CsCuAs (C2/m), -0.5% biaxial strain in the (100) plane by PBEsol (remark: doubtful: the k-mesh, or the interpolation on it, may be too coarse) → total energy per atom referenced to zero strain 0.369 meV atom⁻¹, ⟨σ∥⟩ (tension positive) -0.297 GPa
rhombohedral PtAgSn6 (R-3, No. 148) by PBEsol (remark: without LO-TO splitting) → highest phonon wavenumber at q = 0 (without LO–TO splitting) 176 cm^-1
cubic Ca2AlNbO6 (Fm-3m, No. 225), same cell size and shape as Sr2AlNbO6 by r2SCANh → calculated minimum direct band gap 4.265 eV
monoclinic Te2PtS6 (C2/m, No. 12), uniaxial [010] strain of +1.5% by HSE06+D3 → calculated minimum direct band gap 1.499 eV, total energy per atom referenced to zero strain 1.829 meV atom⁻¹, uniaxial tensile stress (negative in compression) 1.689 GPa
orthorhombic Na2TlInI4 (Imma, No. 74) by HSE06 → cell volume per atom 39.3 Å^3/atom
cubic PZO (Pm-3m, No. 221) by MACE-MPA-0 (machine-learned potential) → heat of formation -2.54 eV per atom
tetragonal Pd9AuSn2 (P4/mmm, No. 123) by BLYP → density of states within about 0.4 eV of the Fermi energy 0.739 states/eV per atom
rhombohedral Li2AgAsI6 (R-3, No. 148) by r²SCAN → direction-averaged hole mass mh (harmonic mean) 0.592 m0